Calculated properties

compound & space group & case & method & remark & result \\
\hline
In$_{4}$IrPt$_{3}$Sr$_{2}$ & No. 115 & cell parameters taken from Sr$_{2}$IrPt$_{3}$Al$_{4}$ & LDA & doubtful & electronic DOS in a window of about ±0.2 eV centered on the Fermi energy 0.389 states/eV per atom \\
Al$_{3}$NiRu$_{2}$U$_{3}$ & No. 189 & - & vdW-DF-cx+SOC & - & electronic DOS in a window of about ±0.2 eV centered on the Fermi energy 1.801 states/eV per atom; largest atomic spin magnetic moment 1.149 Bohr magnetons; magnitude of the largest atomic orbital magnetic moment 1.487 Bohr magnetons \\